We ran binary-encounter-Bethe (BEB) theory on G0W0 levels//ωB97X-D3(BJ) on gaseous CaO (name: calcium monoxide) (remark: not checked against measurements) and found that its total ionization cross section at an incident electron energy of 8 eV is 1.12 Å², its total ionization cross section at an incident electron energy of 10 eV is 2.58 Å², its total ionization cross section at an incident electron energy of 12 eV is 3.80 Å², its total ionization cross section at an incident electron energy of 15 eV is 5.19 Å², its total ionization cross section at an incident electron energy of 20 eV is 6.72 Å² and its total ionization cross section at an incident electron energy of 30 eV is 8.32 Å².
When gaseous InH(NEtMe) (name: (ethylmethylamido)hydridoindium) is calculated with binary-encounter-Bethe (BEB) theory on G0W0 levels//ωB97X-D3(BJ) (remark: not checked against measurements), the total ionization cross section at an incident electron energy of 8 eV is 0.0657 Å², the total ionization cross section at an incident electron energy of 10 eV is 0.782 Å², the total ionization cross section at an incident electron energy of 12 eV is 1.60 Å², the total ionization cross section at an incident electron energy of 15 eV is 3.42 Å², the total ionization cross section at an incident electron energy of 20 eV is 7.03 Å² and the total ionization cross section at an incident electron energy of 30 eV is 12.1 Å².
When gaseous Mo(C2H4) (name: (ethylene)molybdenum) is calculated with binary-encounter-Bethe (BEB) theory on G0W0 levels//ωB97X-D3(BJ) (remark: not checked against measurements), the total ionization cross section at an incident electron energy of 8 eV is 0.361 Å², the total ionization cross section at an incident electron energy of 10 eV is 1.71 Å², the total ionization cross section at an incident electron energy of 12 eV is 3.18 Å², the total ionization cross section at an incident electron energy of 15 eV is 5.33 Å², the total ionization cross section at an incident electron energy of 20 eV is 8.37 Å² and the total ionization cross section at an incident electron energy of 30 eV is 11.9 Å².
We ran binary-encounter-Bethe (BEB) theory on G0W0 levels//ωB97X-D3(BJ) on gaseous As(NMe2)3 (name: tris(dimethylamino)arsine) (remark: not checked against measurements) and found that its total ionization cross section at an incident electron energy of 8 eV is 0.0215 Å², its total ionization cross section at an incident electron energy of 10 eV is 0.930 Å², its total ionization cross section at an incident electron energy of 12 eV is 2.22 Å², its total ionization cross section at an incident electron energy of 15 eV is 5.11 Å², its total ionization cross section at an incident electron energy of 20 eV is 11.8 Å² and its total ionization cross section at an incident electron energy of 30 eV is 21.4 Å².